{"compound": "monoclinic HfO2", "space_group": "P21/c", "system": "interstitial H next to interstitial N, charge +1, spin 1/2, about C1 symmetry, nucleus: Hf with 7 O at 2.05 to 2.33 Å and 1 N at 2.18 Å, 2.18 Å from the atom with the most spin", "method": "DD-PBE0 on HSE06 geometries", "remark": "this charge is never the stable one; the isotropic part lacks core polarization", "¹⁷⁷Hf isotropic hyperfine parameter a_iso [MHz]": -12.1, "dipolar ¹⁷⁷Hf hyperfine coupling constant T (A∥ = a_iso + 2T) [MHz]": 0.39}